compound  space group  functional  theoretical max. energy gap near EF [eV]  theoretical ε(lowest unoccupied) − ε(highest occupied) [eV]
Pb3Zn2S2Te3  Cm  HSE06  1.345  1.345
Mg3HfTi2N6 (magnesium hafnium titanium nitride)  C2/m  r²SCAN0  2.458  2.458